Calculated properties

Bi$_{3}$SbSe$_{2}$STe$_{3}$ (space group No. 8) by PET-MAD-S 1.6+D3(BJ) (machine-learned potential) → formation energy from the elements -0.30 eV/atom
Al$_{2}$In$_{4}$Te$_{3}$Se$_{3}$, sheet by PBEsol → formation energy from the elements -0.39 eV/atom
rock salt ZrN by PBEsol → formation energy from the elements -1.93 eV/atom [measured: formation enthalpy = -365.5 kJ/mol (B1)]
olivine-type MgAl$_{2}$S$_{4}$ by PBEsol+D3(BJ) (remark: doubtful: it includes the strain energy of another functional's geometry) → formation energy from the elements -1.35 eV/atom
Mg$_{2}$ZnCd$_{5}$O$_{8}$ (space group No. 8) by PBEsol → formation energy from the elements -1.47 eV/atom
L12 PtAu3 (space group Pm-3m) by PET-MAD-S 1.6 (machine-learned potential) → formation energy from the elements 0.02 eV/atom
Ge3Sn2SiN8 (space group Pm) by PET-OMat-S (machine-learned potential) → formation energy from the elements -0.11 eV/atom
ordered Sn$_{0.375}$Si$_{0.5}$Ge$_{0.125}$ (space group No. 146) by LDA (remark: doubtful: it includes the strain energy of another functional's geometry) → formation energy from the elements 0.24 eV/atom
alpha-Al2O3 (space group R-3c) by LDA (remark: doubtful: it includes the strain energy of another functional's geometry) → formation energy from the elements -3.47 eV/atom [measured: formation enthalpy = -1675.7 kJ/mol (corundum, single crystal, 298.15 K, combustion calorimetry)]
Rb$_{3}$NaMg$_{4}$F$_{12}$ (space group No. 229) by PBE → formation energy from the elements -3.24 eV/atom
GaAl$_{2}$AsSb$_{2}$ (space group No. 156) by PET-OMat-S (machine-learned potential) → formation energy from the elements -0.22 eV/atom
NiIrSi2 (space group Pmn21) by LDA (remark: doubtful: it includes the strain energy of another functional's geometry) → formation energy from the elements -0.68 eV/atom